A Cl atom (in C6H18ClSb2Si2; bonded to Sb) of the adsorbed product of the step O-SbCl2* + Sb(SiMe3)3 → O-SbCl(Sb(SiMe3)2)* + SiMe3Cl (earlier: SbCl3 binds at O-H and loses Cl as HCl) on α-cristobalite SiO2(101) with 4.9 single silanols per nm² (coverage 0.61 per nm²) was studied in r²SCAN+rVV10 (remark: the product may have lower forms), where its bond length d(Cl-Sb) equals 2.44 Å and its height above the topmost non-hydrogen atom of the adsorbate-free surface equals 2.2 Å.

titanium at the Σ17 (410)[001] symmetric tilt grain boundary in fcc copper (substituting for Cu, 1.26 solute atoms per nm²) was studied in r²SCAN + Landauer transport (remark: this method missed its lab check on pure metals' clean boundaries; what a magnetic solute adds depends strongly on the functional; the functionals differ on the solute's moment; may not be converged), where its spin-up RA product equals 0.691 fΩ m² and its spin-down specific resistance equals 0.449 fΩ m².

Ga on As's site next to S on As's site in zinc-blende GaAs (F-43m) (charge 0, spin 1/2, about C1 symmetry, nucleus: Ga with 1 Ga at 2.43 Å and 3 As at 2.46 to 2.51 Å, 2.43 Å from the atom with the most spin) was studied in PBEsol on HSE06 geometries (remark: sensitive to the k-mesh), where its spin density integrated over the atom's Voronoi cell equals 0.055 electrons.

gaseous WCp(CO)(NO) (name: carbonyl(cyclopentadienyl)(nitrosyl)tungsten) was studied in binary-encounter-Bethe (BEB) theory on G0W0 levels//ωB97X-D3(BJ) (remark: not checked against measurements; a ground state's spin is unsure), where its maximum total electron ionization cross section σ_max equals 24.8 Å² and its electron energy at the peak of the ionisation cross section equals 75 eV.

Within r2SCAN meta-GGA, Fe diffusing by the vacancy mechanism in TiB₂ (P6/mmm) (on Ti's site, paired with a vacancy of Ti) (remark: not checked against measurements; may not be converged with the cell's size) is found to have a solute–vacancy binding energy (positive = attractive) of 0.04 eV.

Vanadium (V, which isn't a vacancy) on Hf's site in HfSiO4 (I41/amd) (charge -2, spin 3/2, about C2v symmetry, nucleus: V with 6 O at 2.12 to 2.22 Å, part of the defect and with the most spin) was studied in PBEsol on HSE06 geometries, where its spin density integrated over the atom's Voronoi cell equals 2.643 electrons.

The point defect Ga_C in Ta₂C (P3̄m1) was studied in r2SCAN meta-GGA (remark: not checked against measurements), where its Ga impurity formation energy, referenced to bulk Ga and diamond equals 5.71 eV.

The band of the symmetric C-H stretch of CH2 bonded to C and Ru (2 modes per cell) at the reacting site after the step Ru(dmbd)(CO)3 → Ru(dmbd)(CO)2* + CO* (dmbd = 2,3-dimethylbutadiene) on bare W(110) surface (1.1 nm² cell) was studied in r²SCAN+rVV10 (remark: such values missed their lab check in r2SCAN+rVV10; the product may have lower forms), where its ω_harm (lowest mode of the band) equals 3114 cm⁻¹ and its harmonic vibrational frequency of the band's highest mode equals 3119 cm⁻¹.